Simulation summary

Task: estimate the PBEsol+DMFT result for Zr$_4$CoSe$_8$ (space group C2/m, #12).
Answer: calculated electronic band gap 0.00 eV

Q: What does PET-OMAD-S (machine-learned potential) give for Sc6YGaN8 (space group C2)?
A: The V/N is 11.4 Å^3/atom.